Computed values

[HSE06-D3(BJ)//r2SCAN+rVV10 with a ωB97M-V cluster correction] OH/H-terminated Si(100)-(2×1) (one of each per dimer, all OH on the same side of the dimer row), reaction O-H* + SiH(NMe2)3 → O-SiH(NMe2)2* + HNMe2 (first ligand exchange), cell area 1.18 nm² (remark: r2SCAN+rVV10 missed its lab check on barriers): activation energy Ea measured from the adsorbed state = 0.38 eV, ΔETS (vs. separated reactants) = -0.42 eV, backward activation energy from the adsorbed product complex = 1.26 eV, overall energy barrier including desorption (largest rise from any state to a subsequent one) = 0.43 eV
[CCSD(T)//ωB97X-D3(BJ)] dissociative ionization of gaseous CF₂ into CF + F⁺ + 2 e⁻ by electron impact: thermodynamic energy threshold E_thr at 0 K = 22.61 eV
[HSE06 on r2SCAN geometries] an extra Ru atom in hydrogenated amorphous silicon carbonitride (SiCN:H) with 21% H, charge +1, Fermi level at mid-gap, mean over cells' lowest sites (remark: not checked against measurements; the glass is a bond-switching model; the guest binds to a flaw of the glass in some cells; the glass settled further in some cells): solution energy with a gas-phase Ru atom as reference = -4.21 eV
[HSE06 (relaxed in HSE06) + transition-state theory with r2SCAN prefactors] V_O defect in amorphous Ga-Zn oxide, Ga/Zn = 1/5, N = 150 atoms, sample 5 (remark: a learned potential made the glass; not checked against measurements): log10 of the defect diffusion coefficient in cm²/s at 100 °C, with the Fermi level at the CBM and trapping at charge 0 = -24.3, log10 of the defect diffusion coefficient in cm²/s at 200 °C, with the Fermi level at the CBM and trapping at charge 0 = -19.3, log10 of the defect diffusion coefficient in cm²/s at 300 °C, with the Fermi level at the CBM and trapping at charge 0 = -16.0, log10 of the defect diffusion coefficient in cm²/s at 400 °C, with the Fermi level at the CBM and trapping at charge 0 = -13.7
[r2SCAN on HSE06 geometries] bixbyite In2O3 [Ia-3], Zn on In's site next to interstitial H, charge +1, spin 1/2, on the In site with 6 O at a mean 2.19 Å, about C1 symmetry, nucleus: In with 6 O at 2.14 to 2.21 Å, 2.16 Å from the atom with the most spin (remark: the isotropic part lacks core polarization): ¹¹⁵In isotropic hyperfine constant = -121 MHz, anisotropic ¹¹⁵In hyperfine interaction constant b (A∥ = a + 2b) = -3.29 MHz
[HSE06 on r2SCAN geometries] amorphous Ga₂O₃, H atom (neighbours Ga at 1.52 Å (which has 4 O); nearest O at 2.35 and 2.52 Å) at an O vacancy holding one H (charge 0; as H on metal; the missing O was bonded to 3 Ga; nearest metals Ga at 1.8 Å, Ga at 1.8 Å, Ga at 2.5 Å, Ga at 3.1 Å and Ga at 3.4 Å) (remark: not checked against measurements; a learned potential made the glass; this form is never the stable one in HSE06): isotropic hyperfine coupling a_iso(¹H) = 24.9 MHz, ¹H A-tensor principal value (smallest by absolute value) = 22.5 MHz, ¹H hyperfine interaction along the principal axis of second-strongest coupling = 23.5 MHz, principal value of A(¹H) with the largest magnitude = 28.7 MHz
[RPBE//rev-vdW-DF2] Al(hfac) adsorbed on Cu(111), hfac: hexafluoroacetylacetonate (remark: the same calculation in rev-vdW-DF2 missed its lab check): formation energy with Al(s), H₂O(g), CH₄(g), HF(g) and H₂(g) as reference species = 9.74 eV
[r²SCAN] monoclinic HfO₂ (hafnium oxide) [P2₁/c], baddeleyite lattice, a < b < c, β = 100°, stretched along [101], other σij = 0: length of the most stretched Hf–O bond at 0% tensile strain = 2.239 Å, length of the most stretched Hf–O bond at 1% tensile strain = 2.263 Å, length of the most stretched Hf–O bond at 2.5% tensile strain = 2.303 Å, length of the most stretched Hf–O bond at 3.8% tensile strain = 2.348 Å, length of the most stretched Hf–O bond at 4.4% tensile strain = 2.372 Å, length of the most stretched Hf–O bond at 5% tensile strain = 2.400 Å
[HSE06 on r2SCAN geometries] amorphous mixed oxide of indium, gallium and zinc in the atomic proportions 1:3:6, O atom (neighbours Zn at 1.91 Å (which has 4 O), Zn at 1.97 Å (4 O), Ga at 2.00 Å (5 O), Zn at 2.35 Å (5 O); 2.4 Å from the defect) at interstitial H (charge 0; as H on metal; nearest metals Ga at 1.8 Å, Ga at 2.5 Å, Zn at 2.7 Å, Zn at 3.1 Å and Zn at 3.3 Å) (remark: a learned potential made the glass; this form is never the stable one in HSE06): l = 0 component of the spin population in the atom's PAW augmentation sphere = 0.003 electrons, p-projected spin density integrated over the atomic PAW sphere = 0.122 electrons
[PBE0-D3(BJ)//ωB97X-D3(BJ)] the gas-phase dissociative ionization e⁻ + Mo(NH2)2 → Mo(NH2) + NH2⁺ + 2 e⁻ (remark: not checked against measurements; a structure keeps a stray imaginary mode): thermodynamic energy threshold E_thr at 0 K = 14.63 eV
[r2SCAN+rVV10] amorphous SiO2 with 4.1 OH per nm², band of the antisymmetric C-H stretch of CH3 bonded to Si (4 modes per cell) at the reacting site after the step O-H* + O-SiMe2(NMe2)* → (O)2SiMe2* + HNMe2 (earlier: SiMe2(NMe2)2 binds at O-H and loses NMe2 as HNMe2), 1.5 nm² cell (remark: not checked against measurements; one small patch, and a learned potential made the glass; the product may have lower forms): infrared intensity per cell for polarization perpendicular to the surface = 3.9 km/mol
[HSE] triclinic HfZrO₄ (HZO) [P1̄], lithium interstitial, ordered alloy (remark: a lower state may be missing; the carriers may be the host's own; a further charge may be stable; this method missed its lab check): highest stable charge q = 1 e, lowest charge state that is stable = 0.00 e
[rev-vdW-DF2] the reaction chain-C6* → CCCCC* + C* on Al/Ni-terminated NiAl(110), chain-C6: a chain of bare carbon atoms (remark: this method missed its lab check): ETS − EIS, with the adsorbed reactant as initial state = 1.46 eV
[B3LYP-D4/C-PCM] second reaction intermediate for Si–N bond cleavage by H₂SO₄ in the silicon nitride cluster model Si(NH₂)₂(OH)-NHSiH₃ in aqueous solution, 3 further explicit waters, etchant at 1 mol/L, its parts already together, associative path; at this point: adduct: Si-N bond distance (bond to the leaving group) = 1.762 Å
[HSE] regular Si-Si bond with added 2 F near the interface of SiO2 on Si(001), depth in a-SiO₂ = 0.2 Å, relative to interface 2 (remark: one site in one model): spin-only total magnetic moment of the supercell, charge state 0 = 0.00 μ_B
[r2SCAN+rVV10] antipolar ZrO₂ (orthorhombic, Pbca, No. 61) with site occupancies of 6.25% Al (cation) and 3.12% F (anion), zero stress, one Zr₃₀Al₂O₆₂F₂ special quasirandom structure (SQS) (remark: not checked against measurements): smallest pseudocubic lattice constant = 5.021 Å, intermediate pseudocubic lattice parameter = 5.074 Å, max(apc, bpc, cpc) = 5.225 Å
[PBEsol ΔSCF on r2SCAN+rVV10 geometries] a-Al₂O₃ (7.2 OH/nm²), Si atom (bonded to 3 Cl and Si) of intact adsorbed Si2Cl6, adsorbate coverage of 0.90 per nm² (remark: its lab check passed, but had no case like this; one small patch, and a learned potential made the glass; the surface is metastable, as it has a lower form; a bond of the surface opens): BE(Si 2p3/2) relative to E_vac of the surface prior to adsorption (single-line experimental calibration) = 107.43 eV
[a collision-limit estimate on r2SCAN-D4//PBE0-D3(BJ) with Lindemann falloff] gas-phase reaction Cu(acac)2 → Cu(acac) + acac, acac: acetylacetonate (remark: not checked against measurements): log k upper limit (base 10, k in s⁻¹) at 300 °C and 100 Pa N₂ = -9.6
[harmonic transition-state theory on RPBE//rev-vdW-DF2] the reaction Ru(C6H6)(chd)* → Ru(C6H6)* + chd* on Ru(0001) precovered with 7.5 O per nm², 1.59 nm² cell, chd: 1,3-cyclohexadiene (remark: may be too fast, as any rise to the separated fragments isn't counted; the reactant is unbound in this method, so this means little): log10 k_fwd (s⁻¹) at 200 °C = -26.2, log10 k_fwd (s⁻¹) at 300 °C = -19.4, log10 k_fwd (s⁻¹) at 400 °C = -14.5
[DD-RSH-CAM] trigonal Te [P3121], interstitial Cl: Cl–Te nearest-neighbour bond length for charge +1 = 2.56 Å, Cl–Te nearest-neighbour bond length for charge -1 = 2.88 Å
[B2GP-PLYP-D3(BJ)//ωB97X-D3(BJ)] gaseous AlMe(NHtBu), name: (tert-butylamido)(methyl)aluminium (remark: not checked against measurements): VIE = 6.97 eV, adiabatic IP = 5.85 eV, EA (vertical) = 0.55 eV, EA_ad = 0.89 eV, vertical electron detachment energy of the anion = 1.15 eV
[PBEsol on HSE06 geometries] sinoite (disilicon dinitride oxide), oxygen antisite on the nitrogen site next to a vacancy on the silicon sublattice, charge -2, spin 1/2, about C1 symmetry, nucleus: Si with 3 N at 1.64 to 1.77 Å and 1 O at 1.65 Å, 3.08 Å from the atom with the most spin: net unpaired spin inside the atomic Voronoi polyhedron = 0.002 electrons
[HSE06 on r2SCAN geometries] amorphous GaZnO_x (Ga/Zn = 1/2), Ga atom (bonded to 4 O; 3.08 Å from the defect) at interstitial H (charge -1; as H on metal; nearest metals Zn at 1.6 Å, Zn at 1.8 Å, Ga at 2.8 Å, Ga at 2.9 Å and Ga at 3.1 Å) (remark: such values missed their lab check; a learned potential made the glass; usually not the lowest form at this charge): ⁷¹Ga quadrupole coupling C_Q (eQV_zz/h) = -14.6 MHz
[r2SCAN-D4/SMD//B3LYP-D4 with no outer waters] aqueous conversion of [Zn(HO2)(H2O)5]⁺ (octahedral, singlet, ligand bound by 1 O, protonated at O) to [Zn(H2O2)(OH)(H2O)4]⁺ (octahedral, singlet, ligand bound by 1 OH, protonated at O and coordinated O), balanced by liquid water; ligand, in any protonation state: peroxide (remark: not checked against measurements): standard free energy change ΔG° at 25 °C = 0.2 kJ/mol